Calculated properties

Si–amorphous P₀.₆Si₀.₄O₁.₆₇N₀.₄₂ interface | r²SCAN (remark: a learned potential made the glass; this method failed its lab check) | insulator density 2.101 g/cm³ | insulator's optical permittivity 2.253
P-3m1 Sb2Te(0001) on Pnma MoO3(100) | r2SCAN+rVV10 | shortest distance across 3.03 Å | interface dipole -1.97 eV
Ru (101̄1) deposited on monoclinic ZrO₂ (110) | r2SCAN+rVV10 with HSE06 band edges (remark: this method failed a lab check: a barrier's change between two metals on one substrate) | electron barrier 1.90 eV | hole barrier 3.30 eV
ScNi2Ga on Ge(111) | r²SCAN | interface energy -0.77 J/m²